WS2, sheet, -0.5% biaxial strain in its plane | GFN1-xTB (tight binding) | calculated energy band gap 2.2 eV